Task: estimate the r2SCAN meta-GGA result for CaScHf$_{2}$N$_{4}$ [Imma, no. 74].
Answer: shear modulus 166 GPa and Young's modulus 395 GPa

Task: estimate the DFT (PBEsol) result for Bi$_{12}$MoO$_{20}$ [I23, no. 197].
Answer: shear modulus 25 GPa and Young's modulus 63 GPa

Q: What does r2SCAN+rVV10 give for HgZnSnGeP$_{4}$ [I$\bar{4}$, no. 82]?
A: The shear modulus is 42 GPa and the Young's modulus is 108 GPa.

Task: estimate the r2SCAN+rVV10 result for magnesium metagermanate (MgGeO$_{3}$) [Pnma, no. 62].
Answer: shear modulus 79 GPa and Young's modulus 199 GPa

Q: What does r2SCAN meta-GGA give for LiSrAs [P$\bar{6}$m2, no. 187]?
A: The shear modulus is 30 GPa and the Young's modulus is 71 GPa.

Task: estimate the r2SCAN meta-GGA result for CaPoO3 [R-3].
Answer: shear modulus 37 GPa and Young's modulus 94 GPa

Task: estimate the r2SCAN meta-GGA result for YThCu$_{6}$Be$_{4}$ [P6/mmm, no. 191].
Answer: shear modulus 54 GPa and Young's modulus 141 GPa

Task: estimate the r2SCAN meta-GGA result for NiAl$_{2}$Se [R$\bar{3}$m, no. 166].
Answer: shear modulus 20 GPa and Young's modulus 53 GPa

Task: estimate the r2SCAN+rVV10 result for MgCdIn$_{2}$I$_{6}$ [P2$_{1}$/m, no. 11].
Answer: shear modulus 10 GPa and Young's modulus 25 GPa

Q: What does r2SCAN+D4 give for NbTeSeI2 [C2/m]?
A: The shear modulus is 11 GPa and the Young's modulus is 28 GPa.

Q: What does r2SCAN meta-GGA give for LiTaTeO6 [R3]?
A: The shear modulus is 109 GPa and the Young's modulus is 253 GPa.

Q: What does r2SCAN+rVV10 give for Al2VS4 [P-3m1]?
A: The shear modulus is 24 GPa and the Young's modulus is 60 GPa.

Task: estimate the r2SCAN meta-GGA result for KSrCaNF2 [P21/m].
Answer: shear modulus 29 GPa and Young's modulus 74 GPa

Task: estimate the r2SCAN+rVV10 result for sodium amidoborane (NaBNH$_{5}$) [Pbca, no. 61].
Answer: shear modulus 8 GPa and Young's modulus 20 GPa

Task: estimate the r2SCAN meta-GGA result for ilmenite magnesium metastannate.
Answer: shear modulus 85 GPa and Young's modulus 216 GPa

Q: What does r2SCAN meta-GGA give for W$_{8}$ReAl$_{2}$Si$_{6}$ [I4mm, no. 107]?
A: The shear modulus is 169 GPa and the Young's modulus is 415 GPa.

Task: estimate the r2SCAN meta-GGA result for monocalcium aluminate (CaAl$_{2}$O$_{4}$) [P6$_{3}$, no. 173].
Answer: shear modulus 46 GPa and Young's modulus 117 GPa

Q: What does r2SCAN meta-GGA give for ZrTiGe [P4/nmm, no. 129] (NM calculation)?
A: The shear modulus is 71.3 GPa and the Young's modulus is 182 GPa.

Task: estimate the r2SCAN+rVV10 result for K$_{5}$Bi$_{4}$InSe$_{2}$S$_{8}$ [R$\bar{3}$m, no. 166].
Answer: shear modulus 26 GPa and Young's modulus 65 GPa

Task: estimate the r2SCAN+rVV10 result for CaLa4O2N3 [R-3m].
Answer: shear modulus 66 GPa and Young's modulus 169 GPa

Task: estimate the r2SCAN meta-GGA result for NaHfPd$_{6}$ [P4/mmm, no. 123].
Answer: shear modulus 50 GPa and Young's modulus 132 GPa

Q: What does DFT (PBEsol) give for Ba$_{2}$Zn [I4/mmm, no. 139]?
A: The shear modulus is 11 GPa and the Young's modulus is 26 GPa.

Task: estimate the DFT (PBEsol) result for PdPt$_{3}$Hg$_{4}$ [P4/mmm, no. 123].
Answer: shear modulus 44 GPa and Young's modulus 122 GPa

Task: estimate the r2SCAN meta-GGA result for HfTiCu [P6$_{3}$/mmc, no. 194].
Answer: shear modulus 39 GPa and Young's modulus 106 GPa

Task: estimate the r2SCAN meta-GGA result for DyTm$_{2}$Ru$_{2}$GaGe$_{2}$ [Cmcm, no. 63].
Answer: shear modulus 55 GPa and Young's modulus 141 GPa

Q: What does r2SCAN meta-GGA give for FeSiB [C2/m]?
A: The shear modulus is 156 GPa and the Young's modulus is 376 GPa.

Task: estimate the r2SCAN meta-GGA result for YRh$_{2}$ [P6$_{3}$/mmc, no. 194].
Answer: shear modulus 55 GPa and Young's modulus 149 GPa

Task: estimate the r2SCAN meta-GGA result for Nd₆PbGe₂S₁₄ [P3].
Answer: shear modulus 34 GPa and Young's modulus 87 GPa

Task: estimate the r2SCAN meta-GGA result for LiLuMgN$_{2}$ [P3m1, no. 156].
Answer: shear modulus 111 GPa and Young's modulus 264 GPa

Task: estimate the DFT (PBEsol) result for Zr$_{5}$As$_{3}$O [P6$_{3}$/mcm, no. 193].
Answer: shear modulus 80 GPa and Young's modulus 205 GPa

Task: estimate the r2SCAN+rVV10 result for Sr4SnTeSe [I212121].
Answer: shear modulus 18 GPa and Young's modulus 45 GPa

Task: estimate the r2SCAN meta-GGA result for Sr$_{16}$AuTi$_{6}$TaO$_{32}$ [P4/mmm, no. 123].
Answer: shear modulus 69 GPa and Young's modulus 177 GPa